With RPBE//rev-vdW-DF2, we obtain for the bond-breaking step CH3CH(CH3)OH* → CH3C(CH3)OH* + hydrogen adatom on ruthenium (0001) with a preadsorbed CH2CHCH2 density of 2.9 nm⁻² (in-plane cell area 1.02 nm²) (remark: it binds differently on the clean surface) a change in apparent activation energy relative to the clean surface, both measured from the gas phase of 0.77 eV. With optB88-vdW//rev-vdW-DF2, we obtain for the reaction Mo((CH3)3CN)2(N(CH3)2)2* + O* → Mo(CH3C(CH2)(CH3)N)((CH3)3CN)(N(CH3)2)2* + OH* on Mo(321) precovered with 7.8 O per nm² (in-plane cell area 1.67 nm²) (remark: the same calculation in rev-vdW-DF2 missed its lab check on clean surfaces' barriers; the layer rearranges into a higher form than its reference, and a lower one may exist; the clean surface's cell may differ in width) a change in apparent activation energy relative to the clean surface, both measured from the gas phase of 1.64 eV.